Calculated properties

With r2SCAN, we obtain for the (010) surface plane of RuHf2Si2 (space group C2/m, monoclinic) (slab thickness = 6.0 Å) a mean distance to the nearest neighbour of 2.491 Å, a distance between the film's outermost nuclei of 4.243 Å and a shortest distance between two atoms of 2.281 Å.

With PBEsol, we obtain for a (010) slab of Pd5Fe (~11 Å thick, outermost Pd replaced by Ni) a mean distance to the nearest neighbour of 2.529 Å, a height between the outermost atoms of 8.855 Å and a distance from a replaced site to the nearest atom of the rest of the film of 2.432 Å.

With PBEsol, we obtain for a (001) slab of Al12Cr (~8 Å thick, outermost Al replaced by Si) a mean distance to the nearest neighbour of 2.510 Å, a height between the outermost atoms of 6.470 Å and a distance from a replaced site to the nearest atom of the rest of the film of 2.332 Å.

With PBEsol, we obtain for a (10-10) slab of CoFe3Ta2 (around 12 Å in thickness, indices relative to the ordered structure's axes, outermost Fe exchanged for Mn) a mean distance to the nearest neighbour of 2.435 Å, a height between the outermost atoms of 11.14 Å and a distance from a replaced site to the nearest atom of the rest of the film of 2.409 Å.

With r2SCAN, we obtain for the (11-20) surface plane of CuCo3 (space group R-3m, rhombohedral) (slab thickness = 7.4 Å) a mean distance to the nearest neighbour of 2.372 Å, a distance between the film's outermost nuclei of 6.131 Å and a shortest distance between two atoms of 2.327 Å.

Calculations on the (100) surface plane of CdCaBaPAs (space group Cmc21, orthorhombic) (slab thickness = 6.5 Å) with HSE06 yield a mean distance to the nearest neighbour of 2.754 Å, a distance between the film's outermost nuclei of 4.947 Å and a shortest distance between two atoms of 2.505 Å.

Calculations on the (101) surface plane of Mo5W4Nb (space group P4/mmm, tetragonal) (slab thickness = 9.3 Å) with r2SCAN yield a mean distance to the nearest neighbour of 2.621 Å, a distance between the film's outermost nuclei of 8.359 Å and a shortest distance between two atoms of 2.548 Å.

Calculations on a 2D sheet of SnS2 (space group R-3m, rhombohedral) (1L) with HSE06+D3 yield a mean distance to the nearest neighbour of 2.559 Å, a height between the outermost atoms of 2.908 Å and a lattice constant a of 3.647 Å.

Calculations on the (100) surface plane of Tl2Na3Br5 (space group C2/m, monoclinic) (slab thickness = 6.3 Å) with HSE06 yield a mean distance to the nearest neighbour of 2.861 Å, a distance between the film's outermost nuclei of 4.470 Å and a shortest distance between two atoms of 2.690 Å.

Calculations on the (110) surface plane of Al5FeMn4 (space group P4/mmm, tetragonal) (slab thickness = 7.9 Å) with PBEsol yield a mean distance to the nearest neighbour of 2.510 Å, a distance between the film's outermost nuclei of 6.383 Å and a shortest distance between two atoms of 2.431 Å.

With r2SCAN, we obtain for the (010) surface plane of Ga2InAsSb2 (space group Cm, monoclinic) (slab thickness = 4.3 Å) a mean distance to the nearest neighbour of 2.520 Å, a distance between the film's outermost nuclei of 2.930 Å and a shortest distance between two atoms of 2.399 Å.

With r2SCAN, we obtain for the (101) surface plane of Ga4CuPt (space group P4/mmm, tetragonal) (slab thickness = 10.1 Å) a mean distance to the nearest neighbour of 2.471 Å, a distance between the film's outermost nuclei of 7.981 Å and a shortest distance between two atoms of 2.444 Å.

Calculations on a (110) slab of In4ScY3 (~10 Å thick, outermost In replaced by Al) with PBEsol yield a mean distance to the nearest neighbour of 3.092 Å, a height between the outermost atoms of 7.894 Å and a distance from a replaced site to the nearest atom of the rest of the film of 2.980 Å.

Calculations on the (10-10) surface plane of AlIrLu (space group P-62m, hexagonal) (slab thickness = 12.0 Å) with r2SCAN yield a mean distance to the nearest neighbour of 2.645 Å, a distance between the film's outermost nuclei of 10.72 Å and a shortest distance between two atoms of 2.517 Å.

With HSE06, we obtain for the (010) surface plane of Ba4PI5 (space group C2/m, monoclinic) (slab thickness = 9.7 Å) a mean distance to the nearest neighbour of 3.245 Å, a distance between the film's outermost nuclei of 8.294 Å and a shortest distance between two atoms of 2.975 Å.

With PBEsol, we obtain for the (100) surface plane of HfGeTe (space group P4/nmm, tetragonal) (slab thickness = 7.7 Å) a mean distance to the nearest neighbour of 2.773 Å, a distance between the film's outermost nuclei of 6.234 Å and a shortest distance between two atoms of 2.657 Å.

With r2SCAN, we obtain for the (100) surface plane of CuAsSe2 (space group Pna21, orthorhombic) (slab thickness = 3.8 Å) a mean distance to the nearest neighbour of 2.360 Å, a distance between the film's outermost nuclei of 1.439 Å and a shortest distance between two atoms of 2.344 Å.

Calculations on the (111) surface of CoCu2 (space group Fm-3m) (15.6 Å film) with PBEsol yield a mean distance to the nearest neighbour of 2.331 Å, a distance between the film's outermost nuclei of 13.61 Å and a shortest distance between two atoms of 2.270 Å.

With PBEsol, we obtain for a (100) slab of Pt3Nb (~9 Å thick, outermost Pt replaced by Ni) a mean distance to the nearest neighbour of 2.537 Å, a height between the outermost atoms of 6.405 Å and a distance from a replaced site to the nearest atom of the rest of the film of 2.477 Å.

With PBEsol, we obtain for a (111) slab of MoO2 (~8 Å thick, outermost O replaced by Se) a mean distance to the nearest neighbour of 2.190 Å, a height between the outermost atoms of 8.811 Å and a distance from a replaced site to the nearest atom of the rest of the film of 2.598 Å.

With PBEsol, we obtain for a (101) slab of Zn4Cu4Ca (around 11 Å in thickness, indices relative to the ordered structure's axes, outermost Cu exchanged for Mn) a mean distance to the nearest neighbour of 2.470 Å, a height between the outermost atoms of 10.56 Å and a distance from a replaced site to the nearest atom of the rest of the film of 2.468 Å.

With r2SCAN, we obtain for the (001) surface plane of Mo2W2V7 (space group C2/m, monoclinic) (slab thickness = 11.4 Å) a mean distance to the nearest neighbour of 2.491 Å, a distance between the film's outermost nuclei of 10.25 Å and a shortest distance between two atoms of 2.298 Å.

With r2SCAN, we obtain for the (11-20) surface plane of NiIr3 (space group P-6m2, hexagonal) (slab thickness = 6.7 Å) a mean distance to the nearest neighbour of 2.516 Å, a distance between the film's outermost nuclei of 5.182 Å and a shortest distance between two atoms of 2.447 Å.

With r2SCAN, we obtain for the (001) surface plane of Cu4MgP2 (space group P42/mnm, tetragonal) (slab thickness = 3.7 Å) a mean distance to the nearest neighbour of 2.262 Å, a distance between the film's outermost nuclei of 3.614 Å and a shortest distance between two atoms of 2.231 Å.

Calculations on the (100) surface plane of NpNaCO5 (space group Pmn21, orthorhombic) (slab thickness = 7.3 Å) with PBEsol yield a mean distance to the nearest neighbour of 1.596 Å, a distance between the film's outermost nuclei of 7.124 Å and a shortest distance between two atoms of 1.258 Å.

With r2SCAN, we obtain for the (11-20) surface plane of Cu7Pd2 (space group P-31m, trigonal) (slab thickness = 9.0 Å) a mean distance to the nearest neighbour of 2.482 Å, a distance between the film's outermost nuclei of 7.870 Å and a shortest distance between two atoms of 2.432 Å.

With HSE06, we obtain for the (001) surface plane of Mg2GeO4 (space group Fddd, orthorhombic) (slab thickness = 8.1 Å) a mean distance to the nearest neighbour of 1.828 Å, a distance between the film's outermost nuclei of 6.868 Å and a shortest distance between two atoms of 1.744 Å.

Calculations on the (11-20) surface plane of Cd3STe2 (space group P3m1, trigonal) (slab thickness = 11.1 Å) with HSE06 yield a mean distance to the nearest neighbour of 2.655 Å, a distance between the film's outermost nuclei of 9.754 Å and a shortest distance between two atoms of 2.468 Å.

With r2SCAN, we obtain for the (110) surface plane of MoV5 (space group C2/m, monoclinic) (slab thickness = 11.0 Å) a mean distance to the nearest neighbour of 2.465 Å, a distance between the film's outermost nuclei of 9.470 Å and a shortest distance between two atoms of 2.352 Å.

With r2SCAN, we obtain for the (110) surface plane of B19 IrW (slab thickness = 3.5 Å) a mean distance to the nearest neighbour of 2.424 Å, a distance between the film's outermost nuclei of 2.189 Å and a shortest distance between two atoms of 2.351 Å.

Calculations on the (110) surface of Ta4WMo5 (space group P4/mmm) (6.8 Å film) with r2SCAN yield a mean distance to the nearest neighbour of 2.721 Å, a distance between the film's outermost nuclei of 4.536 Å and a shortest distance between two atoms of 2.629 Å.

With r2SCAN, we obtain for the (11-20) surface of VCo2Si3 (space group R3m) (5.6 Å film) a mean distance to the nearest neighbour of 2.244 Å, a distance between the film's outermost nuclei of 3.793 Å and a shortest distance between two atoms of 2.205 Å.